the reaction cyclo[C(CH2CH3)(SiCl3)CHCHCHCH]* → (EtCp)* + SiCl3* on Ru/Si-terminated CsCl-type RuSi(110)
functional: harmonic transition-state theory on rev-vdW-DF2
remark: this method missed its lab check on barriers; a much lower path may exist
log10 of the forward rate coefficient in s⁻¹ at 200 °C: 0.7
log10 of the forward rate coefficient in s⁻¹ at 300 °C: 3.0
log10 of the forward rate coefficient in s⁻¹ at 400 °C: 4.7
common logarithm of the rate constant of the back reaction in s⁻¹ per site, at 300 °C and unit coverages: -10.5
log10 of the probability of reaction per surface impingement from the gas at 300 °C: -7.9

scission of surface-bound RuH2(PF3) into surface-bound RuH2 and PF3 on Ru(0001)
functional: harmonic transition-state theory on r2SCAN+rVV10//rev-vdW-DF2
remark: the same calculation in rev-vdW-DF2 missed its lab check on barriers; an earlier saddle may be higher
log10 of the forward rate coefficient in s⁻¹ at 200 °C: 10.9
log10 of the forward rate coefficient in s⁻¹ at 300 °C: 11.2
log10 of the forward rate coefficient in s⁻¹ at 400 °C: 11.3
common logarithm of the rate constant of the back reaction in s⁻¹ per site, at 300 °C and unit coverages: 7.3

reaction Mo(CH2CHCH2)Cp(CO)2* → Mo(CH2CHCH2)(CO)2* + (Cp)* on Mo(110) precovered with 11.4 H per nm², lateral cell area: 1.75 nm²
functional: harmonic transition-state theory on RPBE//rev-vdW-DF2
remark: an adsorbed state may be short-lived; a lower path may have been missed; only an estimate, as no saddle converged; may be too fast, as any rise to the separated fragments isn't counted; DFT didn't follow the whole path
log10 of the forward rate coefficient in s⁻¹ at 200 °C: -23.6
log10 of the forward rate coefficient in s⁻¹ at 300 °C: -17.0
log10 of the forward rate coefficient in s⁻¹ at 400 °C: -12.4

step W(OH)Cl4* + H* → WCl4* + H2O* on the Si-terminated (112) facet of the tetragonal phase of WSi2
functional: harmonic transition-state theory on r2SCAN+rVV10//rev-vdW-DF2
remark: the same calculation in rev-vdW-DF2 missed its lab check on barriers; the surface itself rearranges; a lower path, on which other bonds change too, may exist; a much lower path may exist; only an estimate, as no saddle converged; a reactant or product has no intact minimum; further bonds break past the saddle
log10(k_f/s⁻¹) at 200 °C, per site at unit coverages: -19.1
log10(k_f/s⁻¹) at 300 °C, per site at unit coverages: -13.4
log10(k_f/s⁻¹) at 400 °C, per site at unit coverages: -9.5

surface reaction MoO2(NH2)(ads) → MoO2(NH)(ads) + H(ads) on the Mo/N-terminated (001) plane of β-Mo2N
functional: harmonic transition-state theory on RPBE//rev-vdW-DF2
log10 of the forward rate coefficient in s⁻¹ at 200 °C: 1.1
log10 of the forward rate coefficient in s⁻¹ at 300 °C: 3.3
log10 of the forward rate coefficient in s⁻¹ at 400 °C: 4.9
common logarithm of the rate constant of the back reaction in s⁻¹ per site, at 300 °C and unit coverages: 3.1

the reaction CH3NC(CH3)NCH2* + O* → CH3NC(CH3)NCH* + OH* on Rh(111)
functional: harmonic transition-state theory on RPBE//rev-vdW-DF2
log10(k_f/s⁻¹) at 200 °C, per site at unit coverages: -0.3
log10(k_f/s⁻¹) at 300 °C, per site at unit coverages: 2.1
log10(k_f/s⁻¹) at 400 °C, per site at unit coverages: 3.7
common logarithm of the rate constant of the back reaction in s⁻¹ per site, at 300 °C and unit coverages: 4.3

Al(N(CH3)2)* + H* → Al* + HN(CH3)2* on Al/Rh-terminated RhAl(110)
functional: harmonic transition-state theory on rev-vdW-DF2
remark: this method missed its lab check on barriers; the saddle is only one stage's, and another may be higher; DFT didn't follow the whole path
log10(k_f/s⁻¹) at 200 °C, per site at unit coverages: -0.1
log10(k_f/s⁻¹) at 300 °C, per site at unit coverages: 2.1
log10(k_f/s⁻¹) at 400 °C, per site at unit coverages: 3.6
common logarithm of the rate constant of the back reaction in s⁻¹ per site, at 300 °C and unit coverages: 10.8

splitting of SiCl3N(CH3)2* into N(CH3)2* and SiCl3* on the NbSi2(10-12) surface with silicon as the outermost layer
functional: harmonic transition-state theory on optB88-vdW//rev-vdW-DF2
remark: the same calculation in rev-vdW-DF2 missed its lab check on barriers
log10 of the forward rate coefficient in s⁻¹ at 200 °C: -0.4
log10 of the forward rate coefficient in s⁻¹ at 300 °C: 1.8
log10 of the forward rate coefficient in s⁻¹ at 400 °C: 3.4
common logarithm of the rate constant of the back reaction in s⁻¹ per site, at 300 °C and unit coverages: -4.9
log10 of the probability of reaction per surface impingement from the gas at 300 °C: -9.1

the reaction Ti(NH3)Cl4* → Ti(NH3)Cl3* + Cl* on N/Ti-terminated TiN(100)
functional: harmonic transition-state theory on r2SCAN+rVV10//rev-vdW-DF2
remark: the same calculation in rev-vdW-DF2 missed its lab check on barriers
log10 of the forward rate coefficient in s⁻¹ at 200 °C: 2.2
log10 of the forward rate coefficient in s⁻¹ at 300 °C: 4.0
log10 of the forward rate coefficient in s⁻¹ at 400 °C: 5.3

reaction Ir(MeCp)(cod)* → Ir(MeCp)* + cod* on Ir(111), cod: 1,5-cyclooctadiene
functional: harmonic transition-state theory on r2SCAN+rVV10//rev-vdW-DF2
remark: the same calculation in rev-vdW-DF2 missed its lab check on barriers; DFT didn't follow the whole path
log10 of the forward rate coefficient in s⁻¹ at 200 °C: -3.5
log10 of the forward rate coefficient in s⁻¹ at 300 °C: -0.5
log10 of the forward rate coefficient in s⁻¹ at 400 °C: 1.6
common logarithm of the rate constant of the back reaction in s⁻¹ per site, at 300 °C and unit coverages: -22.3
log10 of the probability of reaction per surface impingement from the gas at 300 °C: -4.0

the reaction SiH3OC(CH3)(CHC(CH3)(O))* → acac* + SiH3* on Sc/Si-terminated ScSi(010) (axes c < a < b), acac: acetylacetonate
functional: harmonic transition-state theory on RPBE//rev-vdW-DF2
remark: the program warned about an electronic state; a lower, chelated state may have been missed; it probably has a faster way to split
log10 of the forward rate coefficient in s⁻¹ at 200 °C: 12.1
log10 of the forward rate coefficient in s⁻¹ at 300 °C: 12.3
log10 of the forward rate coefficient in s⁻¹ at 400 °C: 12.5

elementary step *Al(N(CH3)2)2 → *Al(N(CH3)2) + *N(CH3)2 over the Al–Sc-terminated Al3Sc (111) facet
functional: harmonic transition-state theory on r2SCAN+rVV10//rev-vdW-DF2
remark: the same calculation in rev-vdW-DF2 missed its lab check on barriers
log10 of the forward rate coefficient in s⁻¹ at 200 °C: 5.9
log10 of the forward rate coefficient in s⁻¹ at 300 °C: 7.3
log10 of the forward rate coefficient in s⁻¹ at 400 °C: 8.2
common logarithm of the rate constant of the back reaction in s⁻¹ per site, at 300 °C and unit coverages: 9.3

scission of surface-bound CCHCCHCO into surface-bound CHCCHC and CO on Co(0001)
functional: harmonic transition-state theory on rev-vdW-DF2
remark: this method missed its lab check on barriers
log10 of the forward rate coefficient in s⁻¹ at 200 °C: 7.8
log10 of the forward rate coefficient in s⁻¹ at 300 °C: 8.8
log10 of the forward rate coefficient in s⁻¹ at 400 °C: 9.6
common logarithm of the rate constant of the back reaction in s⁻¹ per site, at 300 °C and unit coverages: 1.5

HCN* dissociation to CH* + N* on the IrAl(110) surface exposing both Al and Ir
functional: harmonic transition-state theory on optB88-vdW//rev-vdW-DF2
remark: the same calculation in rev-vdW-DF2 missed its lab check on barriers
log10 of the forward rate coefficient in s⁻¹ at 200 °C: -0.6
log10 of the forward rate coefficient in s⁻¹ at 300 °C: 1.7
log10 of the forward rate coefficient in s⁻¹ at 400 °C: 3.4
common logarithm of the rate constant of the back reaction in s⁻¹ per site, at 300 °C and unit coverages: 3.8
log10 of the probability of reaction per surface impingement from the gas at 300 °C: -5.9

CNH2* dissociation into NH2* and C* on the Hf/N-terminated HfN(100) surface
functional: harmonic transition-state theory on optB88-vdW//rev-vdW-DF2
remark: the same calculation in rev-vdW-DF2 missed its lab check on barriers; the program warned about an electronic state
log10 of the forward rate coefficient in s⁻¹ at 200 °C: 8.9
log10 of the forward rate coefficient in s⁻¹ at 300 °C: 9.7
log10 of the forward rate coefficient in s⁻¹ at 400 °C: 10.3
common logarithm of the rate constant of the back reaction in s⁻¹ per site, at 300 °C and unit coverages: 0.5

*Al(N(CH3)2)2Br → *Al(N(CH3)2)Br + *N(CH3)2 over γ-TiAl(110) (Al-terminated)
functional: harmonic transition-state theory on optB88-vdW//rev-vdW-DF2
remark: the same calculation in rev-vdW-DF2 missed its lab check on barriers
log10 of the forward rate coefficient in s⁻¹ at 200 °C: 4.9
log10 of the forward rate coefficient in s⁻¹ at 300 °C: 6.4
log10 of the forward rate coefficient in s⁻¹ at 400 °C: 7.4
common logarithm of the rate constant of the back reaction in s⁻¹ per site, at 300 °C and unit coverages: 6.6
log10 of the probability of reaction per surface impingement from the gas at 300 °C: 0.0